Calculations on the (100) face of MoSb₂SiTi₄ (space group #140) with r2SCAN yield a surface energy σ of 1.6 J m-2. With r²SCAN+rVV10, we obtain for the (0001) face of CsPd₃Te₂ (space group #166) (another cut of the same face) a surface energy σ of 0.4 J m-2. With r2SCAN, we obtain for the (210) face of HfIrPt (space group #62) a surface energy σ of 2.1 J m-2. Calculations on the (0001) face of O₉Si₄Tl₂ (space group #147) with r2SCAN yield a surface energy σ of 0.1 J m-2.